{"formula": "C8H22I6N2Sn2", "sg": "C2/c", "xc": "r²SCAN+rVV10", "effective electron mass in the c direction [m0]": 0.49}
{"formula": "tetragonal K2Eu2BiSb", "sg": "P4mm", "xc": "r²SCAN+rVV10", "conduction-band effective mass parallel to the ab plane [m0]": 0.82, "effective electron mass in the c direction [m0]": 0.97}
{"formula": "monoclinic NaZnCl3", "sg": "C2/c", "xc": "r²SCAN+rVV10", "effective mass of electrons at an angle of 12° to the crystallographic a axis [m0]": 0.44, "electron m* at 12° relative to the a–b plane normal [m0]": 0.48, "electron effective mass along b [m0]": 0.50}
{"formula": "tetragonal DyOI", "sg": "P4/nmm", "xc": "r²SCAN+rVV10", "conduction-band effective mass parallel to the ab plane [m0]": 2.3, "effective electron mass in the c direction [m0]": 1.2}
{"formula": "C4H12Cl2PdS2", "sg": "P21/c", "xc": "r²SCAN+rVV10", "effective mass of electrons at an angle of 10° to the normal of the (100) plane [m0]": 0.88, "electron effective mass along a direction 10° from [001] [m0]": 4.6, "electron effective mass along b [m0]": 11}
{"formula": "triclinic Sr5Cr2N7", "sg": "P-1", "xc": "r2SCAN", "electron effective mass at 8° from the normal to the ac plane [m0]": 1.5, "electron effective mass along a direction 8° from [10−1] [m0]": 2.7, "electron effective mass along a direction 19° from [101] [m0]": 4.1}
{"formula": "monoclinic C11H11N3O3", "sg": "P2_1", "xc": "r²SCAN+rVV10", "electron effective mass along a direction 2° from [001] [m0]": 25}
{"formula": "monoclinic Pt2RhO6", "sg": "C2/m", "xc": "r²SCAN+rVV10", "electron effective mass along a direction 8° from [101] [m0]": 2.7, "electron effective mass along b [m0]": 3.3, "electron effective mass along a direction 30° from [001] [m0]": 6.0}